With DFT-HSE06, we obtain for GaIn2Cu3Se6 (C2, no. 5) a calculated E_g^dir of 0.95 eV and a bandgap calculated with spin–orbit coupling (SOC) of 0.87 eV.

Calculations on Al2Ca3Sb4 (I-42d, no. 122) with DFT-HSE06 yield a calculated E_g^dir of 0.71 eV, a theoretical density of 4.25 g/cc and an energy above the lowest-energy combination of other phases of 167 meV/atom.

With DFT-HSE06, we obtain for TiBaSi2O7 (P4bm, no. 100) a calculated E_g^dir of 5.27 eV and a bandgap calculated with spin–orbit coupling (SOC) of 5.24 eV.

Calculations on NbNaS2 (P63/mmc, no. 194) with DFT-HSE06 yield a calculated E_g^dir of 1.75 eV.

With DFT-HSE06, we obtain for Hf7Cd2O16 (R-3, no. 148) a calculated E_g^dir of 4.39 eV and a bandgap calculated with spin–orbit coupling (SOC) of 4.35 eV.

With r²SCAN0, we obtain for ScTaO4 (C2/m) a calculated E_g^dir of 7.02 eV, a theoretical density of 5.95 g/cc and an energy above the lowest-energy combination of other phases of 33 meV/atom.

Calculations on NbMg2O2F3 (Pmn21, no. 31) with r²SCAN0 yield a calculated E_g^dir of 3.32 eV, a theoretical density of 4.20 g/cc and an energy above the lowest-energy combination of other phases of 53 meV/atom.

With DFT-HSE06, we obtain for KBaYS3 (C2/m) a calculated E_g^dir of 3.43 eV.